{"compound": "S4Te3Zn7", "space_group": "R3m", "system": "selenium substitutional on tellurium (SeTe) (site 1 of 3), sublattice concentration 1/9", "method": "r²SCAN+rVV10", "remark": "doubtful: it includes the strain energy of another functional's geometry", "substitutional energy [eV]": -0.87}
{"compound": "TaCoNiSi3", "space_group": "R3m", "system": "Au substituting for Co, 1 in 4", "method": "optB88-vdW", "remark": "doubtful: it includes the strain energy of another functional's geometry", "substitutional energy [eV]": 2.86}